Computed values

CsRbGeO3 (space group C2/m) by DFT (r2SCAN) => electron effective mass perpendicular to the bc plane 0.41 m₀, electron m* (∥ c) 0.42 m₀, electron effective mass along b 0.45 m₀
BaCa2PuCl8 (space group P2/m) by r²SCAN+rVV10 => electron effective mass along b 0.52 m₀, electron effective mass along an axis tilted 8 degrees from [101] 0.85 m₀, electron effective mass along an axis tilted 10 degrees from [10−1] 1.6 m₀
Li2MgW2O8 (space group P-1) by DFT (r2SCAN) => [01−1]-direction electron mass 3.4 m₀, electron effective mass along an axis tilted 7 degrees from [1−1−1] 6.8 m₀, effective electron mass at 21° to the a* axis 8.8 m₀
Na3ReO4(OH)2 (space group P21/m) by DFT (r2SCAN) => electron m* (∥ c) 3.3 m₀, electron effective mass along b 13 m₀, electron effective mass perpendicular to the bc plane 26 m₀
La2Si2O7 (space group C2/m) by DFT (r2SCAN) => electron effective mass along a direction 10° from [001] 0.57 m₀, electron effective mass along b 0.83 m₀, effective electron mass at 10° to the a* axis 0.88 m₀
C8H8I2 (space group P21/c) by r²SCAN+rVV10 => electron effective mass along an axis tilted 12 degrees from [10−1] 0.29 m₀, electron effective mass along b 1.2 m₀, [101]-direction electron mass 8.2 m₀
FeZrCl6 (space group C2/c) by r²SCAN+U+rVV10 => effective mass of electrons along the crystallographic a axis 6.4 m₀, electron effective mass along b 8.6 m₀
Cs2CePd3F12 (space group R-3m) by DFT (r2SCAN) => ab-plane effective electron mass 19 m₀
IrHCl4 (space group C2/c) by r²SCAN+rVV10 => [101]-direction electron mass 0.81 m₀, electron effective mass along an axis tilted 6 degrees from [10−1] 16 m₀, electron effective mass along b 22 m₀
NdSmCl3 (space group C2/m) by r²SCAN+rVV10 => electron effective mass along b 1.0 m₀, electron effective mass along a direction 13° from [001] 1.7 m₀, effective electron mass at 13° to the a* axis 6.6 m₀
K2LiPuBr6 (space group P21/c) by r²SCAN+rVV10 => electron effective mass along b 25 m₀
Na3Fe2PdO6 (space group C2/m) by r²SCAN+U => effective electron mass at 8° to the a* axis 9.7 m₀, electron effective mass along b 27 m₀, electron effective mass along a direction 8° from [001] 35 m₀